DFT results

| Compound | Symmetry | Case | Theory | Remark | Result |
|---|---|---|---|---|---|
| Co7Hf4Ge6 | Im-3m | Ti_Hf, 12.5% Ti substitution | AM05 | - | density of states within about 0.4 eV of the Fermi level 0.476 states/eV per atom |
| PtNi3 | R-3m | Pd substituting for Ni (site 1 of 3), 16.7% Pd | r2SCAN | - | density of states within about 0.4 eV of the Fermi level 0.916 states/eV per atom; spin polarisation near the Fermi level -64.21 %; net spin moment of the cell 4.992 μB; largest spin moment on one atom 1.047 μB |
| NiFeO2 | P4/mmm | - | PBE | doubtful | density of states within about 0.4 eV of the Fermi level 0.904 states/eV per atom; spin polarisation near the Fermi level -76.40 % |
| RhIr3As4I4 | - | two-dimensional (2D) nanosheet | LDA | - | density of states within about 0.4 eV of the Fermi level 0.589 states/eV per atom |